Simulation summary

Formula; Symmetry; Case; experiment; Method; Remark; Result
K1 La1 O2; P6_3/mmc, hexagonal; substitutional gold impurity at the potassium site (Au_K), 1 in 8; -; HSE06; -; "computed largest spacing between adjacent energy levels near the Fermi level 4.795 eV; computed E_gap (HOMO-LUMO) 4.795 eV"
Co3Se4O10Cl2; C2/m; Fe substituting for Co (site 2 of 2), 1 in 6; -; HSE06; doubtful; computed largest spacing between adjacent energy levels near the Fermi level 2.963 eV
C1 Cl1 O2 Pb1; C2/m, monoclinic; substitutional phosphorus impurity at the carbon site (P_C), 1 in 8; -; evGW@r2SCAN; doubtful: the cell's symmetry or starting geometry may have kept it from a lower structure; "computed largest spacing between adjacent energy levels near the Fermi level 2.839 eV; computed E_gap (HOMO-LUMO) 2.839 eV"
H6 Li1 Na1 Si1; P312, trigonal; neutral lithium on the silicon site (Li_Si), 72-atom cell; -; optB88-vdW; -; "computed largest spacing between adjacent energy levels near the Fermi level 1.452 eV; computed E_gap (HOMO-LUMO) 0.000 eV"
MgSiO3 ilmenite; -; substitutional bromine impurity at the oxygen site (Br_O), 16.7% Br; undoped MgSiO3 (enstatite, Pbca): band gap 8.8 eV (300 K, normal-incidence specular reflectance); WC; doubtful; computed largest spacing between adjacent energy levels near the Fermi level 1.600 eV
Cs2Ba3Cu2Sb2S10; P-1; -; -; r2SCAN; -; "computed largest spacing between adjacent energy levels near the Fermi level 1.602 eV; computed E_gap (HOMO-LUMO) 1.602 eV"
Au1 La1 S1 Sr1 Te2; Cmcm, orthorhombic; neutral sulfur vacancy (V_S), 36-atom cell; -; HSE06; -; "computed largest spacing between adjacent energy levels near the Fermi level 1.387 eV; computed E_gap (HOMO-LUMO) 1.387 eV"
BaAg2F8; I422; -; -; r2SCAN; -; "computed largest spacing between adjacent energy levels near the Fermi level 2.118 eV; computed E_gap (HOMO-LUMO) 2.118 eV"
MgZn7O8; I-42m; -; -; PBEsol; -; "computed largest spacing between adjacent energy levels near the Fermi level 0.902 eV; computed E_gap (HOMO-LUMO) 0.902 eV"
Ba1 H2 O4 Sn2; P2_1/m, monoclinic; -; -; SOGGA11-X; -; "computed largest spacing between adjacent energy levels near the Fermi level 4.408 eV; computed E_gap (HOMO-LUMO) 4.408 eV"
S; P3_2, trigonal; substitutional cobalt (Co_S) (site 2 of 2), 1 in 27; undoped S (Fddd): band gap 2.5 eV; PBEsol; -; "computed largest spacing between adjacent energy levels near the Fermi level 0.356 eV; computed E_gap (HOMO-LUMO) 0.356 eV"
BaHOBr; Pnma; Cl substituting for Br, 1 in 8; -; HSE06; -; "computed largest spacing between adjacent energy levels near the Fermi level 5.743 eV; computed E_gap (HOMO-LUMO) 5.743 eV"
Bi2 O2 Se1; I4/mmm, tetragonal; substitutional yttrium impurity at the bismuth site (Y_Bi), 1 in 10; -; r2SCAN; -; "computed largest spacing between adjacent energy levels near the Fermi level 1.225 eV; computed E_gap (HOMO-LUMO) 1.225 eV"
Pb4 S2 Se1 Te1; R-3m, rhombohedral; substitutional bismuth impurity at the lead site (Bi_Pb) (next to 3 S and 3 Se), 1 in 16; -; HSE06; -; "computed largest spacing between adjacent energy levels near the Fermi level 0.744 eV; computed E_gap (HOMO-LUMO) 0.000 eV"
Al1 N6 Sc5; Pmmm, orthorhombic; -; -; HISS; -; "computed largest spacing between adjacent energy levels near the Fermi level 1.736 eV; computed E_gap (HOMO-LUMO) 1.736 eV"
Al1 Ga7 N6 P2; Cm, monoclinic; neutral nitrogen vacancy (V_N) (site 2 of 6), 32-atom cell; -; HSE06; -; "computed largest spacing between adjacent energy levels near the Fermi level 0.536 eV; computed E_gap (HOMO-LUMO) 0.000 eV"
K2H6PbO6; R-3; S substituting for O, 1 in 24; -; PBEsol; doubtful: the cell isn't fully relaxed; "computed largest spacing between adjacent energy levels near the Fermi level 1.945 eV; computed E_gap (HOMO-LUMO) 1.394 eV"
corundum-type In2O3; R-3c, rhombohedral; substitutional copper impurity at the indium site (Cu_In), 25% Cu; undoped In2O3 (corundum type, R-3c): band gap 3.0 eV (approximate); DD-RSH-CAM; -; "computed largest spacing between adjacent energy levels near the Fermi level 4.434 eV; computed E_gap (HOMO-LUMO) 4.434 eV; total spin moment per cell 2 μ_B; maximum spin magnetic moment on a single atom 1.395 μ_B"
Ge1 Na2 O4 Zn1; Pc, monoclinic; neutral sodium vacancy (V_Na) (site 2 of 2), 32-atom cell; -; DD-PBE0; -; "computed largest spacing between adjacent energy levels near the Fermi level 4.326 eV; computed E_gap (HOMO-LUMO) 1.543 eV; total spin moment per cell 1 μ_B; maximum spin magnetic moment on a single atom 0.625 μ_B"
CoPO4; Pnma; -; -; r2SCAN; not the ground state; "computed largest spacing between adjacent energy levels near the Fermi level 0.815 eV; computed E_gap (HOMO-LUMO) 0.815 eV"
Cd2HgSe2Te; Imm2; -; -; HSE06; -; "computed largest spacing between adjacent energy levels near the Fermi level 0.712 eV; computed E_gap (HOMO-LUMO) 0.712 eV"
Ag2 Ga2 I1 Mg2 Se5; Cm, monoclinic; middle pair; -; HSE06; doubtful; computed largest spacing between adjacent energy levels near the Fermi level 0.370 eV
Cs1 F6 Hg1 Sc1; P312, trigonal; -; -; PBEsol; -; "computed largest spacing between adjacent energy levels near the Fermi level 3.417 eV; computed E_gap (HOMO-LUMO) 3.417 eV"
Al1 Ga3 In2 P6; Pm, monoclinic; -; -; HSE06; -; "computed largest spacing between adjacent energy levels near the Fermi level 2.075 eV; computed E_gap (HOMO-LUMO) 2.075 eV"
Ga2 Mg1 O6 Sn1; R3, rhombohedral; neutral magnesium vacancy (V_Mg), 40-atom cell; -; r2SCAN50; -; "computed largest spacing between adjacent energy levels near the Fermi level 3.073 eV; computed E_gap (HOMO-LUMO) 1.999 eV; total spin moment per cell 2 μ_B; maximum spin magnetic moment on a single atom 0.361 μ_B"
Ge2 S1 Sn1 Te2; P3m1, trigonal; substitutional lead impurity at the germanium site (Pb_Ge) (next to 3 S and 3 Te), 1 in 8; -; HSE06; -; "computed largest spacing between adjacent energy levels near the Fermi level 0.828 eV; computed E_gap (HOMO-LUMO) 0.828 eV"
Ba1 O4 Sc2; I4_1/amd, tetragonal; -; -; r2SCAN0; -; "computed largest spacing between adjacent energy levels near the Fermi level 5.950 eV; computed E_gap (HOMO-LUMO) 5.950 eV"
Ruddlesden–Popper Sr3Ti2O7; -; substitutional lead impurity at the titanium site (Pb_Ti), 1 in 4; undoped Sr3Ti2O7 (layered perovskite, I4/mmm): band gap 3.2 eV; HSE06; -; "computed largest spacing between adjacent energy levels near the Fermi level 3.612 eV; computed E_gap (HOMO-LUMO) 3.612 eV"
Ge5 Si1; P2/m, monoclinic; substitutional carbon impurity at the silicon site (C_Si), 1 in 8; -; DD-r2SCANH; -; "computed largest spacing between adjacent energy levels near the Fermi level 0.734 eV; computed E_gap (HOMO-LUMO) 0.734 eV"
Ge1 Pd1 Ru1 Si1; Pmn2_1, orthorhombic; -; -; PBE0-1/3; doubtful; "computed largest spacing between adjacent energy levels near the Fermi level 1.318 eV; computed E_gap (HOMO-LUMO) 1.318 eV"
Ba1 Ca1 Se3 Zn1; Cmcm, orthorhombic; neutral selenium vacancy (V_Se) (6-fold site), 36-atom cell; -; PBEsol; -; "computed largest spacing between adjacent energy levels near the Fermi level 1.171 eV; computed E_gap (HOMO-LUMO) 1.171 eV"
Mo1 O6 Sr3; R-3, rhombohedral; substitutional potassium impurity at the strontium site (K_Sr), 1 in 12; -; HSE06; -; "computed largest spacing between adjacent energy levels near the Fermi level 2.372 eV; computed E_gap (HOMO-LUMO) 2.372 eV; total spin moment per cell 1 μ_B; maximum spin magnetic moment on a single atom 0.554 μ_B"